DFT results

Within HSE06@PBE, trigonal InGa₂N₃ (space group No. 156) (-2.4% uniaxial deformation along [11̄00]) is found to have a theoretical smallest direct gap of 1.460 eV. Within DFT (PBE), orthorhombic zirconium germanate (space group No. 65) is found to have a mean electron effective mass of 0.35 m_e.